First-principles data

According to HSE06, the complex formed by copper in an interstitial position and hafnium-site lutetium in monoclinic hafnium(IV) oxide (charge +1, spin 1/2, about C1 symmetry, nucleus: O with 1 Cu at 1.91 Å, 2 Hf at 2.11 to 2.18 Å and 1 Lu at 2.25 Å, 1.91 Å from the atom with the most spin) has an isotropic hyperfine parameter a for ¹⁷O of -39.5 MHz, an anisotropic part b of the ¹⁷O hyperfine interaction (A∥ = a_iso + 2b) of -16.4 MHz, an oxygen-17 quadrupole coupling constant (QCC) of -3.76 MHz, an asymmetry parameter η of 0.51, a net spin within the atom's Voronoi cell of 0.091 electrons and a spin-up minus spin-down s occupation in the atom's PAW sphere of 0.005 electrons.
At the r²SCAN on HSE06 geometries level, Li on Mg's site next to N on O's site in MgO (Fm-3m) (charge 0, spin 1, about C2v symmetry, nucleus: O with 6 Mg at 2.09 to 2.14 Å, 2.92 Å from the atom with the most spin, mean of 2 alike) (remark: in a test radical the isotropic part was over 25% off the all-electron value) shows an isotropic hyperfine parameter a for ¹⁷O of -5.38 MHz and an anisotropic part b of the ¹⁷O hyperfine interaction (A∥ = a_iso + 2b) of -5.13 MHz.
At the r²SCAN on HSE06 geometries level, the complex formed by zirconium-site silicon and oxygen-site fluorine in monoclinic zirconium(IV) oxide (charge 0, spin 1/2, on the O site with 4 Zr at a mean 2.21 Å, about C1 symmetry, nucleus: O with 1 Si at 1.66 Å and 2 Zr at 2.13 to 2.22 Å, 1.66 Å from the atom with the most spin) (remark: this charge is never the stable one; in a test radical the isotropic part was over 25% off the all-electron value) shows an isotropic hyperfine parameter a for ¹⁷O of -63.0 MHz and an anisotropic part b of the ¹⁷O hyperfine interaction (A∥ = a_iso + 2b) of -8.50 MHz.
According to DD-PBE0 on HSE06 geometries, the complex formed by aluminum-site zinc and aluminum-site yttrium in sapphire (aluminum(III) oxide) (charge +1, spin 1, about C1 symmetry, nucleus: O with 3 Al at 1.89 to 1.96 Å, 2.79 Å from the atom with the most spin) has an isotropic hyperfine parameter a for ¹⁷O of -29.9 MHz, an anisotropic part b of the ¹⁷O hyperfine interaction (A∥ = a_iso + 2b) of -56.9 MHz, an oxygen-17 quadrupole coupling constant (QCC) of -11.5 MHz and a net spin within the atom's Voronoi cell of 0.712 electrons.
At the DD-PBE0 on HSE06 geometries level, Zn on Ge's site in rutile GeO2 (P42/mnm) (charge +1, spin 3/2, about C2h symmetry, nucleus: O with 3 Ge at 1.87 to 1.92 Å, 2.54 Å from the atom with the most spin, mean of 4 alike) shows an isotropic hyperfine parameter a for ¹⁷O of -1.11 MHz, an anisotropic part b of the ¹⁷O hyperfine interaction (A∥ = a_iso + 2b) of -2.15 MHz, an oxygen-17 quadrupole coupling constant (QCC) of 7.44 MHz and a net spin within the atom's Voronoi cell of 0.031 electrons.
At the r²SCAN on HSE06 geometries level, silicon-site iridium in alpha-quartz silicon(IV) oxide (#154) (charge -2, spin 1/2, about C1 symmetry, nucleus: O with 1 Si at 1.58 Å and 1 Ir at 1.98 Å, 1.98 Å from the atom with the most spin) (remark: in a test radical the isotropic part was over 25% off the all-electron value) shows an isotropic hyperfine parameter a for ¹⁷O of -14.6 MHz and an anisotropic part b of the ¹⁷O hyperfine interaction (A∥ = a_iso + 2b) of -17.0 MHz.
According to r²SCAN on HSE06 geometries, the complex formed by silicon-site boron and silicon-site boron in hafnium(IV) silicate (HfSiO₄) (#141) (charge -1, spin 1/2, about C1 symmetry, nucleus: O with 1 B at 1.45 Å and 2 Hf at 2.13 to 2.23 Å, 2.51 Å from the atom with the most spin) (remark: this charge is never the stable one; in a test radical the isotropic part was over 25% off the all-electron value) has an isotropic hyperfine parameter a for ¹⁷O of -5.87 MHz and an anisotropic part b of the ¹⁷O hyperfine interaction (A∥ = a_iso + 2b) of -10.1 MHz.
According to DD-PBE0 on HSE06 geometries, the complex formed by oxygen-site chlorine and gallium-site beryllium in beta-gallium sesquioxide (#12) (charge +1, spin 1/2, on the Ga site with 4 O at a mean 1.84 Å and the O site with 3 Ga at a mean 1.91 Å, about C1 symmetry, nucleus: O with 1 Be at 1.68 Å and 2 Ga at 1.94 to 2.10 Å, with the most spin) has an isotropic hyperfine parameter a for ¹⁷O of -73.1 MHz, an anisotropic part b of the ¹⁷O hyperfine interaction (A∥ = a_iso + 2b) of -103 MHz, an oxygen-17 quadrupole coupling constant (QCC) of -8.24 MHz and a net spin within the atom's Voronoi cell of 0.649 electrons.
At the r²SCAN on HSE06 geometries level, yttrium-site zinc in cubic yttrium sesquioxide (#206) (charge +2, spin 3/2, on the Y site with 6 O at a mean 2.28 Å, about C3 symmetry, nucleus: O with 1 Zn at 1.94 Å and 3 Y at 2.30 to 2.36 Å, 2.91 Å from the atom with the most spin, mean of 3 alike) (remark: a lower, rearranged state exists; the ground state is unsure; in a test radical the isotropic part was over 25% off the all-electron value) shows an isotropic hyperfine parameter a for ¹⁷O of -2.84 MHz and an anisotropic part b of the ¹⁷O hyperfine interaction (A∥ = a_iso + 2b) of -3.16 MHz.
According to HSE06, Ir on Ti's site in tetragonal SrTiO3 (I4/mcm) (charge +2, spin 3/2, about C1 symmetry, nucleus: O with 2 Ti at 1.91 to 2.01 Å and 2 Sr at 2.70 to 2.72 Å, 4.31 Å from the atom with the most spin, mean of 6 alike) (remark: some of the distortion may be the host's own) has an isotropic hyperfine parameter a for ¹⁷O of -0.33 MHz, an anisotropic part b of the ¹⁷O hyperfine interaction (A∥ = a_iso + 2b) of -0.52 MHz, an oxygen-17 quadrupole coupling constant (QCC) of -1.01 MHz, an asymmetry parameter η of 0.30, a net spin within the atom's Voronoi cell of 0.007 electrons and a p-orbital spin population in the atom's PAW sphere of 0.006 electrons.
According to r²SCAN on HSE06 geometries, the complex formed by hafnium-site lanthanum and hafnium-site aluminum in hafnium zirconate (HfZrO₄) (#7) (polar orthorhombic phase, Hf and Zr in alternate (001) planes, charge -1, spin 1/2, about C1 symmetry, nucleus: O with 2 Hf at 2.05 to 2.13 Å and 1 Zr at 2.17 Å, 4.86 Å from the atom with the most spin) (remark: this charge is never the stable one; in a test radical the isotropic part was over 25% off the all-electron value) has an isotropic hyperfine parameter a for ¹⁷O of -5.44 MHz and an anisotropic part b of the ¹⁷O hyperfine interaction (A∥ = a_iso + 2b) of -4.56 MHz.